Formula & Case & Functional & Voronoi spin population of the atom [electrons] & PAW-sphere s spin population of the atom [electrons] & p-projected spin magnetization within the atom's PAW sphere [electrons] \\
\hline
c-silicon & C$_{\mathrm{Si}}$–Zn$_{\mathrm{Si}}$ complex, charge 0, spin 1, about C3v symmetry, nucleus: Si with 4 Si at 2.36 to 2.37 Å, 3.85 Å from the atom with the most spin, mean of 3 alike & hybrid DFT (HSE06) & 0.021 & 0.001 & 0.010 \\